{"compound": "hexagonal Ga₃Mg₆La₂", "space_group": "P-62m", "method": "r²SCAN", "permittivity at 633 nm (ε1)": -5.1, "permittivity at 633 nm (ε2)": 21}
{"compound": "tetragonal silver periodate (AgIO₄)", "space_group": "I4₁/a", "method": "r²SCAN", "elastic constant (C16) [GPa]": -2.7}
{"compound": "trigonal TiTlCsBr₆", "space_group": "P312", "method": "r2SCAN+rVV10", "electron effective mass [m_e]": 15.00}
{"compound": "orthorhombic Zn₂CuCa₃", "space_group": "Pnma", "method": "r²SCAN", "mean Bader charge (Ca) [e]": 1.30, "mean Bader charge (Cu) [e]": -1.11, "mean Bader charge (Zn) [e]": -1.40}
{"compound": "SrAu2GeSe2S2", "space_group": "C2", "method": "r2SCAN+rVV10", "elastic constant (C46) [GPa]": -2.3}
{"compound": "SrI2-type calcium chloride", "method": "r²SCAN", "gap slope with pressure [meV/GPa]": 9.7, "theoretical gap slope with log volume [eV]": -0.35, "theoretical least direct gap slope with log volume [eV]": 0.19, "hydrostatic bulk modulus [GPa]": 35.9}
{"compound": "RbSmP4O12", "space_group": "C2/c", "method": "r²SCAN", "bulk over shear modulus": 1.17, "longitudinal sound speed [km/s]": 4.52, "transverse sound speed [km/s]": 2.85, "mean sound speed [km/s]": 3.14, "Debye temperature [K]": 390, "minimum lattice thermal conductivity [W/(m K)]": 0.99}
{"compound": "monoclinic Ac₂NSBr", "space_group": "C2/m", "method": "r2SCAN+rVV10 shifted to the HSE06 gap", "theoretical onset above band gap [eV]": 0.88, "onset of direct absorption at 10 per μm [eV]": 3.41, "direct absorption at 589 nm [per μm]": 0.00, "efficiency of an ideal solar cell 0.5 μm thick by direct absorption [%]": 3.3}